Task: estimate the optB88-vdW result for the point defect Cu_Ag in chalcopyrite AgGaS2 (1 in 8) (remark: doubtful: it includes the strain energy of another functional's geometry).
Answer: substitution energy -0.09 eV

Task: estimate the MACE-MPA-0 (machine-learned potential) result for Al substituting for Cu in Pt7Cu (space group Fm-3m) (1 in 4).
Answer: substitution energy -2.25 eV